- K3InBr4 [I4/mmm, #139], +3.6% biaxial strain in the (001) plane: LDA calculated smallest direct gap 2.543 eV
- KLaTe2 [R3m, #160]: PET-MAD-S 1.6 (machine-learned potential) energy of formation -1.77 eV per atom
- ZrNi2As2 [P-3m1, #164]: r²SCAN volume 16.1 Å³ per atom
- BaCuF4 [P4/mbm]: r²SCAN energy of formation -3.00 eV per atom
- IrNiSn4 [P4/mmm, #123]: SevenNet-0 (machine-learned potential) bulk modulus 92 GPa
- ordered HgSe0.75Te0.25 [R-3m, #166]: PET-MAD-S 1.6 (machine-learned potential) energy of formation -0.09 eV per atom
- Hf2InN [P63/mmc, #194], +1% biaxial strain in the (11-20) plane: GGA-PBEsol calculated band gap 0.00 eV
- KMgSb [P4/nmm, #129]: r²SCAN (remark: doubtful: it includes the strain energy of another functional's geometry) energy of formation -0.74 eV per atom
- ScGe2TaO6 [Amm2, #38]: r²SCAN (remark: without LO-TO splitting) top optical phonon 756 cm⁻¹
- In5GaAsPSb4 [Cm], +1% uniaxial strain along [100]: r²SCAN lowest optical phonon at the zone centre (negative if imaginary) 34.36 cm⁻¹
- BiSeBr [P63mc, #186]: vdW-DF-cx lowest optical phonon at the zone centre (negative if imaginary) 23.14 cm⁻¹
- Si [Cmcm]: r²SCAN density 3.115 g/cm³, mean distance to the nearest neighbour 2.538 Å, lattice constant a 2.647 Å, lattice constant b 6.586 Å, lattice constant c 3.435 Å, mean distance from the Si site to its 8 nearest neighbours 2.593 Å [experiment: Si (α): density = 2.33 g/cm³ (298 K)]
- BaMgPH [P63mc, #186], -1% biaxial strain in the (0001) plane: PET-OMAD-S+D3(BJ) (machine-learned potential) volume 21.2 Å³ per atom
- Ca2NiPt3 [R-3m, #166]: r²SCAN energy of formation -0.87 eV per atom
- CuInS2 [Pmn21, #31]: r²SCAN density 4.718 g/cm³, mean distance to the nearest neighbour 2.342 Å, lattice constant a 3.949 Å, lattice constant b 7.855 Å, lattice constant c 5.503 Å, mean distance from the Cu site to its 4 nearest neighbours 2.316 Å [experiment: CuInS2 (chalcopyrite, I-42d): density = 4.75 g/cm³]
- double perovskite Ba2LuSbO6: HSE (remark: doubtful: it includes the strain energy of another functional's geometry) energy of formation -2.80 eV per atom
- Pt3In4 [Cmmm, #65]: r²SCAN density 12.75 g/cm³, mean distance to the nearest neighbour 2.785 Å, lattice constant a 6.784 Å, lattice constant b 8.974 Å, lattice constant c 4.469 Å, mean distance from the Pt site to its 12 nearest neighbours 2.957 Å
- Cd3AlB8 [P6/mmm]: LDA energy of formation 0.37 eV per atom
- ordered Cd0.5Zn0.5O [I41/amd, #141]: GGA-PBEsol density of states within about 0.2 eV of the Fermi level 0.122 states/eV per atom, shear modulus (Hill average) 54.17 GPa, Young's modulus (Hill average) 146.1 GPa, elastic constant C11 219.1 GPa, elastic constant C12 112.9 GPa, elastic constant C13 132.3 GPa
- calcite-type GaBO3 [R-3c]: PET-OMAD-S (machine-learned potential) bulk modulus 197 GPa
- Al3Ge [Pm-3m, #221]: vdW-DF2 density of states within about 0.2 eV of the Fermi level 0.457 states/eV per atom
- Y4AuZn [P4/mmm, #123]: MACE-MPA-0 (machine-learned potential) shear modulus (Hill average) 25.29 GPa, Young's modulus (Hill average) 65.38 GPa, elastic constant C11 86.12 GPa, elastic constant C12 32.55 GPa, elastic constant C13 40.62 GPa, elastic constant C33 73.00 GPa
- SrPbO2 [Pmmn]: r²SCAN energy of formation -2.01 eV per atom
- Pb2GeSn [R-3m]: r²SCAN lattice constant a 4.628 Å, lattice constant c 45.70 Å, density 7.118 g/cm³, mean distance to the nearest neighbour 2.760 Å, mean distance from Ge to its nearest neighbour 2.457 Å